trigonal GeSi<sub>4</sub>C<sub>4</sub>Sn (P3m1, trigonal) by optB88-vdW -> theoretical band gap E<sub>g</sub> 0.0 eV
trigonal TaMoN<sub>2</sub> (P-3m1, trigonal) by DFT (PBE) (remark: doubtful: it includes the strain energy of another functional's geometry) -> ΔH<sub>f</sub> -0.7 eV per atom